formula	symmetry	case	theory	theoretical band gap Eg [eV]
Ca2Mg4Zn	R-3m, #166	(0001) facet, 7.4-Å-thick slab	PBEsol	0.00
Ti4Ta4W3	C2/m, #12	(1 1 0) facet, 4.5-Å-thick slab	HSE06	0.00
Cs2N3Br	P4/mbm, #127	(1 0 0) facet, 12.5-Å-thick slab	HSEsol	4.86
Cd4ZnS3Se2	Cm, #8	-	HSE03	1.64
LaYCu2S2Te2	Pc, #7	-	HSE06	1.13
BaCu4P2	C2/m	-	HSE06	0.00
BeOsSi	I4mm, #107	(1 1 0) facet, 10.5-Å-thick slab	HSE03	0.00
Li9BiSb2	Immm	(001) surface, 6.9 Å film	evGW0@r2SCAN	1.65
Ag8Cu	R-3, #148	(0001) facet, 13.8-Å-thick slab	HISS	0.00
Ca8Mg2In	Imm2, #44	(0 1 0) facet, 8.8-Å-thick slab	HSE03	0.00
Ni2SnS4	Fd-3m, #227	-	r2SCAN+rVV10	0.00
Ti2Nb4Mo8AlAg	C2/m, #12	-	HSE06	0.00